Computed values

[PBE+D3(BJ)] 4Hb-tantalum disulfide in P6₃/mmc, no. 194, at the lattice parameters of TaSe₂: density of states within about 0.4 eV of the Fermi level = 0.563 states/eV per atom
[PET-OMAD-S (machine-learned potential)] trigonal Mo5 N6 W1 in P-3m1, no. 164: shear modulus (Hill average) = 202.1 GPa, Young's modulus (Hill average) = 508.2 GPa, elastic constant C11 = 525.6 GPa, elastic constant C12 = 238.4 GPa, elastic constant C13 = 238.3 GPa, elastic constant C33 = 680.7 GPa
[SevenNet-0 (machine-learned potential)] cubic Cs1 Se6 W2 in Fd-3m, no. 227: energy of formation = -0.28 eV per atom
[GFN1-xTB (tight binding)] indium arsenide, (110)-plane biaxial strain: +3%: energy relative to the unstrained cell = 11.57 meV/atom, mean in-plane stress, positive in tension = 2.271 GPa
[GFN1-xTB (tight binding)] trigonal ordered WS₁.₇₅Se₀.₂₅ in P3m1, no. 156, pressurized to 2 GPa: theoretical band gap = 1.30 eV
[DFT (LDA)] cubic Cd1 Li2 Pb1 in Fm-3m, no. 225: elastic constant C44 = 42.98 GPa, Poisson's ratio (Hill average) = 0.268
[DFT (LDA)] monoclinic F2 O1 Sn2 in C2/m, no. 12, (001)-plane biaxial strain: -0.5% (remark: doubtful: the k-points may have missed a band edge, or a crossing of bands): hole mass (harmonic mean over directions) = 0.826 m_e
[DFT-PBEsol] tetragonal Bi2 Mn1 Sr1 in I-4m2, no. 119, uniaxial strain ∥ [110]: +0.75%: lattice constant a = 4.520 Å, lattice constant c = 22.28 Å, density = 8.180 g/cm³, mean distance to the nearest neighbour = 3.046 Å, shortest distance from Mn to its first shell of neighbours = 2.783 Å, longest distance from Mn to its first shell of neighbours = 2.783 Å
[Stillinger-Weber (force field)] wurtzite mercury sulfide, uniaxial strain ∥ [11-20]: -1.2%: lowest optical phonon at the zone centre (negative if imaginary) = 54.51 cm⁻¹
[rVV10] trigonal C9 Si3 Sn4 in P3m1, no. 156, pressurized to 8 GPa: change in volume = -7.670 %
[PBE+D3(BJ)] trigonal Al1 In1 N1 Sb1 in P3m1, no. 156 (remark: doubtful): mean Fermi velocity = 4.686 10⁵ m/s
[MACE-MPA-0 (machine-learned potential)] CoCuIn in P63/mmc (remark: without LO-TO splitting): top optical phonon = 218 cm⁻¹
[DFT-r2SCAN] rhombohedral Ir1 Ni1 Si4 in R-3m, no. 166: theoretical band gap = 0.00 eV
[rSCAN] ZrSiC2 in P3m1, at 9 GPa: theoretical smallest direct gap = 0.441 eV
[DFT-PBEsol] hexagonal La1 Ru3 Sb1 Si1 in P-6m2, no. 187, uniaxial strain ∥ [1-100]: +0.8%: density of states within about 0.2 eV of the Fermi level = 0.812 states/eV per atom, energy relative to the unstrained cell = 0.530 meV/atom, uniaxial stress, positive in tension = 1.297 GPa
[optB88-vdW] HfVN2 in P-6m2: elastic Debye temperature = 569.7 K